DFT results

At the r2SCAN+rVV10 level, the reaction Hf-N-H* + Ti(NMe2)4 → Hf-N-Ti(NMe2)3* + HNMe2 (next cycle's ligand exchange; following N-H* + HfCl4 → N-HfCl3* + HCl and then N-HfCl3* + NH3 → N-HfCl2(NH2)* + HCl and then N-HfCl2(NH2)* + NH3 → N-HfCl(NH2)2* + HCl and then N-HfCl(NH2)2* + NH3 → N-Hf(NH2)3* + HCl; the grafted Hf is bonded to one N and two NH2 of the surface) on β-phase Si3N4(0001) with surface group densities of 6.0 nm⁻² (NH2) and 6.0 nm⁻² (NH) (surface cell area 1.50 nm²) shows a d(Ti-N) of the new bond, product of 1.91 Å.
At the r2SCAN+rVV10 level, the reaction N-H* + TiCl4 → N-TiCl3* + HCl (first ligand exchange) on TiN(111), with a full layer of NH in the places of the next N (surface cell area 0.93 nm²) shows a d(Ti-N) of the new bond, product of 1.89 Å.
According to r2SCAN+rVV10, the reaction N-H* + TiCl4 → N-TiCl3* + HCl (first ligand exchange) on NH2- and H-covered AlN(10-10), each outermost Al bearing one NH2 and each outermost N one H (surface cell area 0.93 nm²) (remark: other bonds change too) has a d(Ti-N) of the new bond, product of 1.70 Å.